First-principles data

Q: What does PBEsol give for ordered In₀.₂₅Al₀.₂₅Ga₀.₅Sb₀.₂₅As₀.₇₅ [Pmm2, orthorhombic]?
A: The ΔH_mix relative to InAl₃SbAs₃ (Pmm2) and InGa₃SbAs₃ (Pmm2) is 9.767 meV per atom.

Task: estimate the HSE06 result for ordered In₀.₂₅Al₀.₁₂₅Ga₀.₆₂₅Sb₀.₂₅As₀.₇₅ [Fmm2, orthorhombic].
Answer: ΔH_mix relative to InAl₃SbAs₃ (Pmm2) and InGa₃SbAs₃ (Pmm2) 4.797 meV per atom